compound; system; theory; remark; result
Cl transfer from adsorbed Al(N(CH₃)₂)2Cl to the Al-terminated Ni₂Al₃(101̄1) surface to leave adsorbed Al(N(CH₃)₂)2; -; optB88-vdW//rev-vdW-DF2; this method puts whole depositions too far uphill; ΔE of reaction with adsorbates at infinite separation 0.43 eV
elementary step HCOOH(ad) → HCOO(ad) + H(ad) on acac-modified Ru(0001) (ligand density 2.5 nm⁻²); 1.59 nm² cell, acac: acetylacetonate; r²SCAN+rVV10//rev-vdW-DF2; not checked against measurements; ΔE of reaction with adsorbates at infinite separation -1.37 eV
surface reaction SiFCH₃_ads → CH₃_ads + SiF_ads on Mo₅Si₃(110), Si termination; -; RPBE//rev-vdW-DF2; not checked against measurements; ΔE of reaction with adsorbates at infinite separation 0.52 eV
hydroxylated m-HfO₂(1̄11) with 2.3 terminal and 2.3 bridging OH groups per nm²; "reaction O-H* + O-Sn(NMe2)3* → (O)2Sn(NMe2)2* + HNMe2 (later ligand exchange; following O-H* + Sn(NMe2)4 → O-Sn(NMe2)3* + HNMe2; the grafted Sn is bonded to two O of the surface), 1.31 nm² cell"; ωB97M-V//r²SCAN+rVV10; not checked against measurements; "energy change of reaction to the separated products at the most favorable site identified 1.73 eV; surface reaction energy excluding product desorption 0.90 eV"
β-Si₃N₄(0001) bearing 6.0 NH₂ groups and 6.0 NH groups per nm²; reaction N-H* + MnCp2 → N-Mn(C5H5)* + CpH (first ligand exchange), 1.50 nm² cell; rev-vdW-DF2//r²SCAN+rVV10; not checked against measurements; "energy of reaction between isolated reactants and isolated products 0.24 eV; reaction energy ΔE, separated reactants → separated products, at the most favorable site found -0.18 eV; reaction energy excluding product desorption (separated reactants to adsorbed products) 0.16 eV; ΔE_des of the gaseous product 0.08 eV"
RuAl(110) with 4.0 Cl per nm² on the terrace; etch step *RuCl + *Cl → RuCl2(g) (the Ru is an adatom, and takes Cl from the terrace), 1.00 nm² cell; rev-vdW-DF2//r²SCAN+rVV10; "not checked against measurements; its electronic state is in doubt; r2SCAN+rVV10's magnetism here may be an artefact"; reaction energy to the most stable adsorbed product state found 0.48 eV
InF₃ (011̄2); "ligand transfer F* + BCl3 → Cl* + BFCl2, which hands Cl to a top In atom (originally bonded to 6 F; already with 2 Cl in place of as many F), 1.17 nm² cell"; HSE06-D3(BJ)//r²SCAN+rVV10; "not checked against measurements; other bonds change too"; E(adsorbed products) − E(separated reactants) -1.22 eV
reaction Co(tmeda)Cl2* → Co(CH3N(CH3)CH2CHN(CH3)CH3)Cl2* + H* on Co(0001); tmeda: tetramethylethylenediamine; rev-vdW-DF2; "this method puts whole depositions too far uphill; a bond is so stretched that an adsorbate may be little more than its pieces"; ΔE of reaction with adsorbates at infinite separation 0.85 eV
the reaction (MeCp)* → cyclo[C(CH2)CHCHCHCH]* + H* on Al-terminated D023-ZrAl3(110); -; rev-vdW-DF2; not checked against measurements; ΔE of reaction with adsorbates at infinite separation 0.30 eV
otherwise uncovered (2×1) Si(001) with SB steps in the rebonded configuration; "reaction SiCl3* → SiCl2* + Cl* (decomposition of an adsorbed fragment; the group's Cl moves to a surface Si atom that is two bonds from its site, and its Si atom bonds to a surface Si atom that is bonded to its site) at two neighbouring rebonded atoms at a step's foot (Si-SiCl3 and Si-Cl), 4.73 nm² cell"; rev-vdW-DF2//r²SCAN+rVV10; "not checked against measurements; a bare dimer is flat rather than buckled in some state; its electronic state is in doubt; the steps were kept buckled, though a level form with spins is lower in some methods"; "energy change of the reaction -0.55 eV; reaction energy into the product at the optimal site identified -0.44 eV"
the reaction Al(CH2CHCH2)(C2H5)2* → Al(CH2CHCH2)(C2H5)* + C2H5* on Al-terminated NiAl(100); -; RPBE//rev-vdW-DF2; this method puts whole depositions too far uphill; ΔE of reaction with adsorbates at infinite separation -1.01 eV
elementary step CHCCHCH₂CHC* + * → CCHCH₂CHC* + CH* on Pt(111); -; optB88-vdW//rev-vdW-DF2; not checked against measurements; ΔE of reaction with adsorbates at infinite separation -0.75 eV
α-cristobalite SiO₂(101) at a hydroxyl coverage of 4.9 nm⁻² (one OH per silanol Si); "reaction O-SiHCl2* + OH → O-SiCl2* + H2O (hydrogen abstraction by a radical; following O-H* + SiHCl3 → O-SiHCl2* + HCl; the grafted Si is bonded to one O of the surface), 1.63 nm² cell"; HSE06-D3(BJ)//r²SCAN+rVV10; not checked against measurements; "E(separated products) − E(separated reactants) -1.23 eV; energy change on going from infinitely separated reactants to surface-bound products, before any desorb -1.59 eV; energy required to desorb the gaseous product 0.36 eV"
TiBr* → Ti* + Br* elementary step on the (110) facet of Al₃Ti (Al termination, 5.7 Al(CH₃)/nm² precoverage); 1.4 nm² cell; RPBE//rev-vdW-DF2; "this method puts whole depositions too far uphill; the layer rearranges into a lower form than its reference; an adsorbed state may be short-lived; the layer has a lower arrangement that the search missed; the search may have missed a lower arrangement of the layer"; ΔE of reaction with adsorbates at infinite separation 0.49 eV
splitting of surface-bound AlCl₂ into surface-bound AlCl and Cl on the Al/Co-terminated (110) face of CoAl already carrying 5.5 adsorbed phosphorus atoms per square nanometer; 0.91 nm² cell; optB88-vdW//rev-vdW-DF2; "this method puts whole depositions too far uphill; the program warned about an electronic state"; ΔE of reaction with adsorbates at infinite separation 0.89 eV
reaction [CH3][N]1[SiH]2[N]([CH3])[C]12[CH3]* → [CH3][N]1[Si]2[N]([CH3])[C]12[CH3]* + H* on Ni/Si-terminated NiSi(010) (axes b < a < c); -; rev-vdW-DF2; "not checked against measurements; a pose with a barely broken bond is lower"; ΔE of reaction with adsorbates at infinite separation 0.00 eV
otherwise clean GaAs(110); "reaction C(CH3)3* → H* + CH2C(CH3)2(g) (β-hydride elimination; the group's β H atom goes to the Ga atom that bore the alkyl) at two bonded surface atoms (Ga-C(CH3)3 and bare As), 1.35 nm² cell"; r²SCAN+rVV10; "not checked against measurements; the surface rearranged as it relaxed"; "energy of reaction to the separated products 1.12 eV; surface reaction energy excluding product desorption 0.77 eV; ΔE_des of the gaseous product 0.35 eV"
decomposition of *CHC to *CH and *C on N-modified Ir(111) (N adatom coverage 5.8 nm⁻²); 1.03 nm² cell; rev-vdW-DF2; "not checked against measurements; the layer rearranges into a higher form than its reference, and a lower one may exist"; ΔE of reaction with adsorbates at infinite separation 0.05 eV
non-crystalline MgAl₂O₄; reaction Mg-O + HF → Mg-F + H-O of one molecule with one Mg-O bond, mean over 3 typical bonds; PBE0-D3(BJ) on r²SCAN+rVV10 geometries; "the same calculation in r2SCAN+rVV10 missed its lab check on reaction energies; a learned potential made the glass; the search is unsure in glasses with a metal; many such bonds gave no path"; E(product) − E(empty glass) − E(free molecule) -0.76 eV
amorphous SiOCN with 11 at.% H (Si₄₀O₄₀N₁₈C₁₀H₁₄ model); reaction Si-N + H2S → Si-SH + H-N of one molecule with one Si-N bond, at one 1.74 Å bond picked for a low transition state, with the attacked Si bonded to 1 O, 1 N and 2 C, and the leaving N to 1 H and 2 Si at angles of 113° and 121° to the bond; r²SCAN on r²SCAN+rVV10 geometries; "the same calculation in r2SCAN+rVV10 missed its lab check on reaction energies; the glass is a bond-switching model; the attacked bond doesn't fully break"; E(product) − E(empty glass) − E(free molecule) 0.53 eV
TiCl₄* + H* → TiCl₃* + HCl* step on the (0001) surface of Ti₅Si₃ with mixed Si/Ti termination; -; rev-vdW-DF2; "this method puts whole depositions too far uphill; the program warned about an electronic state"; ΔE of reaction with adsorbates at infinite separation 1.40 eV
Si₂H₆* → SiH₃SiH₂* + H* on Si-terminated Mo₃Si(110) with 8.9 Si/nm² preadsorbed; 1.35 nm² cell; rev-vdW-DF2; not checked against measurements; ΔE of reaction with adsorbates at infinite separation -0.92 eV
amorphous Si₂N₂O surface with 1.7 NH₂/nm², 3.4 OH/nm² and 3.4 NH/nm²; etch step (*N)(*O)2Si(NH2) + HF(g) + NH3(g) → (*N)(*O)SiF(NH2) + *OH + NH3(g) (HF breaking the Si-O back bond, with NH3 as the proton's relay), at the Si that starts bonded to O at 1.63, O at 1.64, N at 1.71 and N at 1.72 Å, whose 1.63 Å bond breaks, 1.18 nm² cell; RPBE//r²SCAN+rVV10; "not checked against measurements; one patch of a glass that a learned potential made; one site of one small amorphous model; the surface is metastable, as it has a lower form"; reaction energy ΔE at the most favourable site found (isolated reactants to isolated products) -0.09 eV
non-crystalline GeSe₂; reaction Ge-Se + HCl → Ge-Cl + H-Se of one molecule with one Ge-Se bond, at one 2.44 Å bond picked for a low transition state, with the attacked Ge bonded to 2 Se, and the leaving Se to 2 Ge at an angle of 94° to the bond; PBE0-D3(BJ) on r²SCAN+rVV10 geometries; "the same calculation in r2SCAN+rVV10 missed its lab check on reaction energies; a learned potential made the glass; the attacked bond doesn't fully break"; E(product) − E(empty glass) − E(free molecule) -0.09 eV